1. triclinic Ge11Si3 [P1, #1], In_Ge defect (site 6 of 11), 1 out of 22: DFT (PBE) (remark: doubtful: it includes the strain energy of another functional's geometry) substitution energy E_sub 0.59 eV
2. hexagonal Ti2PBr [P-6m2, #187], (11-20) surface, thickness t = 6.7 Å: DFT (PBE) density of states within about 0.2 eV of the Fermi energy 1.017 states/eV per atom
3. lautite (CuAsS), (010) surface, thickness t = 3.8 Å: DFT-LDA vacuum work function 5.27 eV
4. trigonal SnSi2 [P3m1, #156], Mg_Si defect (site 6 of 8), 1 out of 32: PBE+rVV10L (remark: doubtful: it includes the strain energy of another functional's geometry) substitution energy E_sub 0.88 eV
5. orthorhombic TiVO4 [Pmn21, #31]: r2SCAN meta-GGA calculated band gap 0.46 eV
6. tetragonal Mg6CrZnO8 [P4/mmm, #123], N_O defect (next to 4 Mg and 2 Zn), 1 out of 16: DFT (PBEsol) density of states within about 0.4 eV of the Fermi energy 0.041 states/eV per atom, DOS spin polarization near EF 95.34 %, net magnetic moment of the simulation cell (spin only) 7 μB, maximum site-projected spin moment 2.711 μB
7. trigonal W4S7Te [P3m1, #156], Ta_W defect (site 4 of 4), 1 out of 12: PBE+D3(BJ) substitution energy E_sub -0.76 eV
8. orthorhombic ferric oxychloride [Pmmn, #59], two-dimensional (2D) nanosheet, 1L: LDA+U (remark: not the ground state) maximum site-projected spin moment 4.213 μB
9. PdAu3 [C2/m], (100) surface, 14.1 Å film: DFT (PBE) vacuum work function 5.20 eV
10. trigonal La3YO6 [P3m1, #156]: AM05 calculated max. energy gap near EF 3.900 eV, calculated energy separation between the highest filled and lowest empty states 3.900 eV
11. Fe2CoPd [P4/mmm]: MACE-MPA-0 (machine-learned potential) average volume per atom 12.9 Å^3/atom
12. WMoCuAl5 [P4/mmm]: DFT (PBEsol) cell length a 3.755 Å, lattice constant c 8.178 Å
13. ZnSiPAs [Cc], Al substituting for Si, 1 in 8: DFT (PBEsol) substitution energy E_sub 0.17 eV
14. theta-aluminum oxide, neutral V_Al defect (6-fold site), 30-atom simulation cell: DFT (PBEsol) mean outward NN displacement Δr around the defect 0.208 Å, max. displacement of host atoms 0.373 Å
15. triclinic Sn5Pb3S2Se2Te4 [P1, #1]: MACE-MPA-0 (machine-learned potential) transverse elastic wave velocity in the polycrystal 1.506 km/s, Debye characteristic temperature from elastic data 159.3 K
16. monoclinic TaSnSe2S2 [Pm, #6], two-dimensional (2D) nanosheet, layer count 2: PBE+D3(BJ) average nearest-neighbor distance 2.533 Å, thickness t measured between outermost atomic centres 8.867 Å, average interlayer distance d 5.855 Å
17. monoclinic Sn3PtSe4S4 [C2/m, #12]: DFT (PBEsol) (remark: doubtful: the gap is so narrow that the bands may be inverted) hole conductivity effective mass (directional harmonic mean) 0.754 m0
18. monoclinic Sc3AlIn2N6 [C2/m, #12]: DFT-LDA (remark: doubtful) hole conductivity effective mass (directional harmonic mean) 0.325 m0
19. rhombohedral Ga2PAs [R3m, #160], neutral As_i defect, 32-atom supercell, referenced to the pure elements: PBEsol+D3(BJ) (remark: doubtful: it includes the strain energy of another functional's geometry) ΔEf 3.82 eV
20. ilmenite-type LN [R-3, #148], neutral Nb_i defect, 40-atom supercell, referenced to the pure elements: DFT (PBEsol) ΔEf 1.89 eV
21. orthorhombic Pt2GeSi [Pmma, #51], (100) surface, thickness t = 4.9 Å: DFT (PBEsol) specific surface energy 0.81 J/m^2
22. monoclinic Hg3ZnSe2Te2 [Cm, #8], (010) surface, thickness t = 4.4 Å: r2SCAN+rVV10 calculated smallest direct gap 1.685 eV
23. HfPtSe2Te2 [Pm]: optB88-vdW (remark: doubtful: it includes the strain energy of another functional's geometry) heat of formation -0.65 eV per atom
24. orthorhombic Pd2InSb [Pmn21, #31], (100) surface, thickness t = 7.9 Å: DFT (PBEsol) specific surface energy 1.12 J/m^2